formula	symmetry	theory	closest Pd–Zn contact distance [Å]	Pd–Pd nearest-neighbor distance [Å]	closest Ta–Pd contact distance [Å]
tetragonal TaPd$_5$Zn	P4/mmm, no. 123	r²SCAN	2.53	2.74	2.74